Computed values

Compound  Symmetry  Case  experimental value  Theory  Remark  Result
La4Al2O  No. 139  under +3.6% shear between [110] and [001]  -  r2SCAN+D4+SOC  -  density of states within about 0.2 eV of the Fermi level 0.703 states/eV per atom
Dy2CuGa  No. 123  -0.75% strain applied along the [001] axis  -  PBEsol+SOC  not the ground state  density of states within about 0.2 eV of the Fermi level 3.990 states/eV per atom; largest spin moment on one atom 4.513 μB; largest orbital moment on one atom, in size 3.262 μB
Sc2GaSb  No. 63  ε = -3.6% along [001], all other strain components zero  -  HSE06  -  density of states within about 0.2 eV of the Fermi level 0.363 states/eV per atom
Sn5Si3Ge2  No. 8  -  -  r2SCAN+rVV10  -  density of states within about 0.2 eV of the Fermi level 0.038 states/eV per atom
Mg3Y3RhAgAu  No. 174  -  -  LAK  -  density of states within about 0.2 eV of the Fermi level 0.790 states/eV per atom
rutile NbO2  No. 136  -  NbO2 (tetragonal, I41/a): shear modulus = 97.19 GPa (296 K, Hill average from single-crystal constants, ultrasonic pulse), Poisson's ratio = 0.319 (296 K, Hill average from single-crystal constants, ultrasonic pulse), longitudinal speed of sound = 7.877 km/s (298 K, Hill average from single-crystal constants, ultrasonic pulse)  HSE06  -  density of states within about 0.2 eV of the Fermi level 0.316 states/eV per atom; shear modulus (Hill average) 119.1 GPa; Young's modulus (Hill average) 311.5 GPa; energy relative to the I41/a structure 76.69 meV/atom; Poisson's ratio (Hill average) 0.308; longitudinal speed of sound in a polycrystal 8.485 km/s
PtPdGeSi  Pm  +2% uniaxial strain along [001], other dimensions held  -  rSCAN  -  density of states within about 0.2 eV of the Fermi level 0.263 states/eV per atom
hcp Cu  No. 194  +1.5% equibiaxial strain in (0001)  -  HSE06  -  density of states within about 0.2 eV of the Fermi level 0.236 states/eV per atom; mean Fermi velocity 13.75 10⁵ m/s; energy relative to the unstrained cell 1.737 meV/atom; mean in-plane stress, positive in tension 3.204 GPa
ThSi2-type YSi2  I41/amd  -  -  r2SCAN+SOC  -  density of states within about 0.2 eV of the Fermi level 0.402 states/eV per atom
Bi3Sb2Se2  C2/m  on the lattice of Bi3Sb2Te2  -  PBEsol  -  density of states within about 0.2 eV of the Fermi level 0.351 states/eV per atom
BaNiPb2  Cmcm  -1% uniaxial strain along [100]  -  HSE03  -  density of states within about 0.2 eV of the Fermi level 0.545 states/eV per atom; energy relative to the unstrained cell 0.435 meV/atom; uniaxial stress, positive in tension -0.547 GPa
CrB-type ScSi  -  at 4 GPa  -  MS1  -  density of states within about 0.2 eV of the Fermi level 0.473 states/eV per atom; mean Fermi velocity 4.701 10⁵ m/s
Ru3Rh2Co2  No. 12  -  -  r2SCAN  -  density of states within about 0.2 eV of the Fermi level 1.150 states/eV per atom; spin polarisation near the Fermi level -11.98 %; largest spin moment on one atom 1.860 μB
In3GaAs2Sb2  No. 6  -  -  MN15-L  -  density of states within about 0.2 eV of the Fermi level 0.044 states/eV per atom
GeTe  No. 139  -  -  LDA  -  density of states within about 0.2 eV of the Fermi level 0.273 states/eV per atom; mean Fermi velocity 8.015 10⁵ m/s
CrGeO3  No. 51  non-spin-polarized  -  MS-PBEl  -  density of states within about 0.2 eV of the Fermi level 0.499 states/eV per atom